- gaseous PH2(SiMe3), name: (trimethylsilyl)phosphine: G0W0@ωB97X-D3(BJ)//ωB97X-D3(BJ) EB of occupied level 1 (numbered from the HOMO, degenerate levels grouped) 9.3 eV, EB of occupied level 2 (numbered from the HOMO, degenerate levels grouped) 10.8 eV, EB of occupied level 3 (numbered from the HOMO, degenerate levels grouped) 11.1 eV, EB of occupied level 4 (numbered from the HOMO, degenerate levels grouped) 11.5 eV, EB of occupied level 5 (numbered from the HOMO, degenerate levels grouped) 13.2 eV, EB of occupied level 6 (numbered from the HOMO, degenerate levels grouped) 13.7 eV
- amorphous gallium-zinc oxide (1:2 Ga:Zn), O atom (bonded to 2 Ga and 1 Zn; to 2 Ga and 2 Zn without the defect; 2.46 Å from the defect) at an O vacancy (charge +2; the missing O was bonded to 2 Ga and 2 Zn; nearest metals Zn at 2.1 Å, Ga at 2.5 Å, Ga at 2.6 Å, Ga at 2.6 Å and Zn at 2.7 Å): LAK on r2SCAN geometries (remark: such values missed their lab check; a learned potential made the glass) C_Q (e²qQ/h) of ¹⁷O 4.56 MHz
- α-cristobalite SiO2(101) surface with 4.9 single silanol groups per nm², band of the O-H stretch of weakly hydrogen-bonded OH bonded to Si (one mode per cell) at the reacting site before the step O-SiMe3* + SiH(NMe2)3 → O-SiH(NMe2)2* + SiMe3(NMe2) (earlier: SiMe3(NMe2) binds at O-H and loses NMe2 as HNMe2), cell area 1.6 nm²: rev-vdW-DF2 (remark: not checked against measurements) infrared intensity per cell for polarization perpendicular to the surface 16 km/mol
- gaseous GaCpMe2, name: (cyclopentadienyl)dimethylgallium: binary-encounter-Bethe (BEB) theory on G0W0 levels//ωB97X-D3(BJ) (remark: not checked against measurements) electron-impact TICS at 10 eV 0.612 Å², electron-impact TICS at 12 eV 1.67 Å², electron-impact TICS at 15 eV 4.07 Å², electron-impact TICS at 20 eV 8.98 Å², electron-impact TICS at 30 eV 15.9 Å², electron-impact TICS at 50 eV 21.3 Å²
- Ni3Si (Pm-3m), tungsten diffusing by the vacancy mechanism, substitutional on the Ni site, paired with V_Ni: RPBE on r2SCAN geometries (remark: not checked against measurements) vacancy–solute binding energy, positive for attraction 0.18 eV
- layered hexagonal Zn0.67Mg0.33O with Si donors on 4.17% of the cation sublattice and compensating metal-site vacancies on 4.17% of it, flat layers imposed, fully relaxed, single Zn28Mg16Si2O48 SQS: r2SCAN+rVV10 effective coordination number of zinc 4.6, average bond length lav of Zn 2.030 Å, effective coordination number of magnesium 4.7, average bond length lav of Mg 2.016 Å, effective coordination number of silicon 4.1, average bond length lav of Si 1.694 Å
- an O vacancy with added H near the interface of amorphous Al2O3 on SnO(001), 1.1 Å into the amorphous Al2O3 from interface 1: HSE06+D3(BJ) (remark: one site in one model; one charge is only metastable; a nearby site is lower; a lower state of another sort isn't counted; this method missed its lab check) thermodynamic charge-state transition energy (+1/0) from the valence band top of SnO 1.35 eV, thermodynamic charge-state transition energy (+1/-1) from the valence band top of SnO 0.92 eV
- otherwise clean InN(11-20) surface, reaction H2O(g) + H* → OH* + H2(g) (exchange with a surface group; the molecule's H atom bonds to the surface group's H atom, and the rest of the molecule stays on the surface) at a surface In atom, 1.40 nm² surface cell: r2SCAN+rVV10 (remark: the saddle covers only part of the step) ZPE(TS) − ZPE(adsorbed state) -0.11 eV, zero-point energy correction to the transition-state energy relative to the separated reactants -0.01 eV
- ferroelectric LiNbO3 (R3c), vanadium (V, which isn't a vacancy) on Nb's site: DD-RSH-CAM (remark: a further charge may be stable; the carriers may be the host's own; a charge may not be stable; this method missed its lab check) most positive stable charge 4 e
- wurtzite GaN (P63mc), As on N's site next to F on N's site, charge +1, spin 1/2, about C1 symmetry, nucleus: Ga with 3 N at 1.92 to 1.94 Å, 2.9 Å from the atom with the most spin: PBEsol on HSE06 geometries (remark: this charge is never the stable one; the isotropic part lacks core polarization) gallium-69 contact hyperfine constant 369 MHz, ⁶⁹Ga anisotropic hyperfine parameter b (A∥ = a + 2b) 38.4 MHz
- Ni2Si (Pnma), copper at an interstitial site: PBEsol on r2SCAN geometries (remark: not checked against measurements) heat of solution of Cu from bulk copper 3.72 eV
- Ge(111):Cl (1 ML Cl on the top Ge atoms) after adsorption of 2.4 O per nm², reaction H2O(g) → O(surface) + H2(g), 1.25 nm² surface cell: HSE06//r2SCAN+rVV10 (remark: r2SCAN+rVV10 missed its lab check on metals; a rebuilt layer, which a real surface needn't reach) mean differential reaction energy over the range from zero to this coverage 0.91 eV
- rutile MgF2 (P42/mnm), Ba on Mg's site: DD-RSH-CAM luminescence band width at 300 K for capture of an electron by the defect with charge +1 1.22 eV
- amorphous gallium-zinc oxide (2:1 Ga:Zn), Ga atom (with a share of the trapped electrons; neighbours O at 1.91, 1.92 and 1.94 Å; nearest metal Ga at 2.67 Å; 1.65 Å from the defect) at an O vacancy (charge 0; the missing O was bonded to 2 Ga and 1 Zn; nearest metals Ga at 1.4 Å, Ga at 1.7 Å, Zn at 2.1 Å, Ga at 3.5 Å and Ga at 3.8 Å): HSE06 on r2SCAN geometries (remark: such values missed their lab check; a learned potential made the glass) ⁷¹Ga quadrupolar coupling constant C_Q -17.7 MHz, electric field gradient asymmetry parameter 0.61
- reaction Hf(CH3)(NH3)Cp2* → Hf(CH3)Cp2* + NH3* on Hf/N-terminated HfN(100): RPBE//rev-vdW-DF2 barrier height from the adsorbed reactant to the transition state 0.50 eV
- transition state of the gas-phase ligand exchange Rh(C2H4)2(acac) + SiH2Cl2 → Rh(C2H4)2Cl + SiH2ClOC(CH3)(CHC(CH3)(O)), singlet path; acac: acetylacetonate: ωB97X-D3(BJ) imaginary frequency magnitude 114 cm^-1, net Hirshfeld charge on the first reactant moiety 0.26 e
- a-In–Ga–Zn–O with cation ratio In:Ga:Zn = 10:1:1, O atom (bonded to 3 In and 1 Zn at 2.06 to 2.19 Å), quenched, defect-free, sample ID 5: r2SCAN meta-GGA (remark: such values missed their lab check; a learned potential made the glass; the sign means little, as η is near 1) C_Q (e²qQ/h) of ¹⁷O -2.55 MHz, electric field gradient asymmetry parameter 0.94
- 6-layer MoS2 in AbA BcB CaC BcB AbA BcB stacking, registry given bottom first, anions in caps: HSE06 on r2SCAN+rVV10 geometries (remark: not checked against measurements) layer-projected weight of the conduction band minimum (CBM) on layer 5 from the bottom 100 %, layer-projected weight of the conduction band minimum (CBM) on layer 6 from the bottom 0.00 %
- bare Mo(110) surface, surface Mo atom (bonded to 10 Mo, and to N of the adsorbate; 0.1 Å above the adsorbate-free surface's top heavy atom) beside intact adsorbed HNEtMe, coverage 0.89 × 10¹⁴ cm⁻²: r2SCAN ΔSCF on r2SCAN+rVV10 geometries (remark: its lab check passed, but had no case like this) Mo 3d5/2 BE (vs. EF, one-point calibration to experiment) 227.84 eV, molybdenum 3d5/2 core-electron binding energy shift (ΔCEBE) from the same level in the substrate -0.06 eV, Mo 3d5/2 BE shift from the substrate line (initial-state part only) 0.10 eV, ΔBE_final(Mo 3d5/2) vs. substrate peak -0.16 eV
- gaseous MoCp2F, name: bis(cyclopentadienyl)fluoromolybdenum: G0W0@ωB97X-D3(BJ)//ωB97X-D3(BJ) (remark: not checked against measurements) EB of occupied level 13 (numbered from the HOMO, degenerate levels grouped) 12.8 eV, EB of occupied level 14 (numbered from the HOMO, degenerate levels grouped) 13.3 eV, EB of occupied level 15 (numbered from the HOMO, degenerate levels grouped) 13.5 eV, EB of occupied level 16 (numbered from the HOMO, degenerate levels grouped) 14.0 eV, EB of occupied level 17 (numbered from the HOMO, degenerate levels grouped) 14.0 eV, EB of occupied level 18 (numbered from the HOMO, degenerate levels grouped) 14.2 eV
- solid Fe(C20H28) (C20H28 has SMILES CC(C)(C)C([c-]1cccc1)C([c-]1cccc1)C(C)(C)C), molecular crystal, space group C2, 3 formula units per primitive cell, an ordered model of a disordered crystal: rev-vdW-DF2 volumetric mass density 1.308 g/cm^3, lattice constant along the unique axis 9.737 Å
- F-43m AlSb with [Si_Sb] = 1.1×10²¹ cm⁻³ (6.25% of Sb sites), ordered neutral dopants, r2SCAN+rVV10 lattice parameters of the pristine host, spin-orbit coupling neglected: TASK on r2SCAN geometries (remark: not checked against measurements) free-hole-to-acceptor ratio p/NA 1
- interstitial O near the interface of SiO2 on Si0.75Ge0.25(110) strained to Si, 8.7 Å into the Si0.75Ge0.25 from interface 1, bonded to 2 Si at charge 0, Fermi level at the VBM of Si0.75Ge0.25, against O2 molecules: HSE06 hybrid DFT (remark: one site in one model; not checked against measurements) defect formation energy in charge state 0 -2.36 eV
- a-In–Ga–Zn–O with cation ratio In:Ga:Zn = 4:1:1, O atom (bonded to 2 In and 1 Ga; 3.01 Å from the defect) at an O vacancy holding one H (charge +1; as H on metal; the missing O was bonded to 3 In and 1 Zn; nearest metals In at 2.2 Å, In at 2.3 Å, Zn at 2.5 Å, In at 2.6 Å and Ga at 3.3 Å): r2SCAN meta-GGA (remark: not checked against measurements; a learned potential made the glass; without the cell's charged background, about 0.2 eV higher per unit of positive charge; with the core hole its sign may differ) O 1s XPS binding energy shift (initial-state approximation) referenced to the mean of all O sites in the defect-free film -0.16 eV, initial-state O 1s core-level binding energy shift relative to the same atom in the defect-free structure 0.08 eV
- bare W(110) surface, C atom (bonded to 3 H and N; one of 6 alike) of intact adsorbed HfCp(NMe2)3, coverage 0.88 × 10¹⁴ cm⁻²: r2SCAN on r2SCAN+rVV10 geometries (remark: partly dissociated, with a bond stretched by over 18%) Q_Bader of C (ground state) 0.35 e, peak-to-peak variation of the initial-state carbon 1s shift among like atoms 0.51 eV
- product complex of the gas-phase ligand exchange Al(CH3)2Cl + Al(N(CH3)2)3 → Al(N(CH3)2)(CH3)2 + Al(N(CH3)2)2Cl, spin multiplicity 1: ωB97X-D3(BJ) length of the Al–Cl bond that is cleaved in the reaction 4.38 Å, MBO(Al–Cl) for the bond broken during the reaction 0.00, length of the Al–N bond that is cleaved in the reaction 1.94 Å, MBO(Al–N) for the bond broken during the reaction 0.70, r_Al–N (bond formed during the reaction) 1.97 Å, Mayer bond order of the Al–N bond formed in the reaction 0.60
- Ta2N (P-3m1), free-standing 0.7 nm thick (01-11) film, 9 atomic layers, both faces Ta-terminated and cut 0.18 Å above the next N layer: PBEsol on rescaled r2SCAN geometries (remark: not checked against measurements) excess energy with respect to bulk at 0 K 0.488 eV/atom, (E − E_bulk)/A at 0 K (A the nominal surface area) 2.07 J m⁻²
- amorphous In-Ga oxide (In:Ga = 2:1), Ga atom (bonded to 5 O; 3.36 Å from the defect) at an O vacancy holding one H (charge +1; as H on metal; the missing O was bonded to 2 In and 1 Ga; nearest metals Ga at 1.9 Å, In at 2.3 Å, In at 2.6 Å, In at 3.2 Å and In at 3.4 Å): LAK on r2SCAN geometries (remark: such values missed their lab check; a learned potential made the glass) ⁷¹Ga quadrupolar coupling constant C_Q -12.6 MHz
- amorphous In-Ga-Zn oxide (In:Ga:Zn = 1:3:6), O atom (neighbours Ga at 1.91 Å (which has 4 O), Zn at 1.92 Å (3 O), Zn at 2.07 Å (4 O), Zn at 2.39 Å (5 O); 2.42 Å from the defect) at an O vacancy holding one H (charge +1; as H on metal; the missing O was bonded to 1 Ga and 3 Zn; nearest metals Ga at 1.7 Å, Zn at 2.0 Å, Zn at 2.1 Å, Zn at 2.6 Å and Zn at 3.4 Å): HSE06 on r2SCAN geometries (remark: such values missed their lab check; a learned potential made the glass) C_Q (e²qQ/h) of ¹⁷O 4.53 MHz, electric field gradient asymmetry parameter 0.65
- reaction Al(CH3CH(CH2)CH3)3* → Al(CH3CH(CH2)CH3)2* + CH3CH(CH2)CH3* on Al/Ni-terminated NiAl(110) precovered with 3.0 (EtCp) per nm², surface cell area 1.64 nm²: optB88-vdW//rev-vdW-DF2 (remark: the same calculation in rev-vdW-DF2 missed its lab check on clean surfaces' barriers; only an estimate, as no saddle converged) barrier height from the adsorbed reactant to the transition state 2.74 eV, Ea,app (from the gas-phase reactant) 1.56 eV
- antimony-doped 2H-MoSe2 (P63/mmc) at a doping concentration of 2.0×10²¹ cm⁻³ (6.25% of Se sites), ordered uncharged dopants in a bulk layered crystal, r2SCAN+rVV10-optimized lattice of the undoped material, spin-orbit effects ignored: TASK on r2SCAN+rVV10 geometries (remark: not checked against measurements) calculated host bandgap before doping 1.223 eV
- bare monoclinic ZrO2(-111), C atom (in C2H5; bonded to 2 H and C, and to Zr of the surface; C-C 1.52 Å, C-surface Zr 2.27 Å) of the adsorbed product of the step ZnEt* → Zn* + Et* (earlier: ZnEt2 dissociates at its bond to Et), coverage 0.75 per nm²: r2SCAN ΔSCF on r2SCAN+rVV10 geometries (remark: its lab check passed, but had no case like this; the product may have lower forms) C 1s BE (vs. E_vac of the adsorbate-free surface, one-point calibration to experiment) 287.59 eV